r2SCAN+SOC run on MoAlN2 (P3m1, no. 156), (11-20) surface plane, 4.5 Å slab finished: work function φ = 3.35 eV
HSE06 run on MnFe2Pt2Ni5 (P4/mmm, no. 123) (remark: doubtful: it relaxed to a cell whose proportions differ from the given one's by over 8%) finished: density of states within about 0.4 eV of the Fermi energy = 0.379 states/eV per atom, spin polarisation of the electronic states near the Fermi level = -42.43 %, highest spin moment of any atom = 4.077 μ_B
vdW-DF2 run on K3ReC4N4O2 (P-1, no. 2), neutral vacant O site, 28-atom simulation cell finished: calculated E_LUMO − E_HOMO = 0.420 eV
PBEsol run on IrSbP (P21/c, no. 14) finished: mean atomic volume = 18.4 A^3/atom
LDA run on ScCuB (Cmcm, no. 63), (100) surface plane, 6.8 Å slab finished: density of states within about 0.2 eV of the Fermi energy = 0.693 states/eV per atom
r²SCAN run on FePt2Au (R-3m, no. 166) finished: density of states within about 0.2 eV of the Fermi energy = 0.590 states/eV per atom, average electron speed at the Fermi level = 6.216 10⁵ m/s, spin polarisation of the electronic states near the Fermi level = -39.45 %, highest spin moment of any atom = 3.294 μ_B
r2SCAN+D3(BJ)-ATM run on CaSiN2 (I-42d, no. 122), substitutional Bi on the Si site, 1-in-16 replacement (remark: doubtful: it includes the strain energy of another functional's geometry) finished: substitution energy E_sub = 7.53 eV
HSE06 run on K2Na2HgAs2 (R-3m, no. 166), (11-20) surface plane, 5.3 Å slab finished: average nearest-neighbour interatomic distance = 2.834 Å, geometric slab thickness excluding atomic radii = 3.341 Å, shortest interatomic distance = 2.508 Å
HSE06 run on Nb2RhCo2 (P4/mbm), (100) surface, 13.5 Å film finished: work function φ = 4.00 eV
r²SCAN run on Nb2RhAu2 (Immm, no. 71), (010) surface plane, 8.0 Å slab finished: density of states within about 0.2 eV of the Fermi energy = 0.839 states/eV per atom
HSEsol run on CaAuBiSe3 (P21/m, no. 11), (010) surface plane, 4.0 Å slab finished: ionization potential = 5.84 eV
PBEsol run on MgHf2C (R3m, no. 160) finished: density of states within about 0.4 eV of the Fermi energy = 0.622 states/eV per atom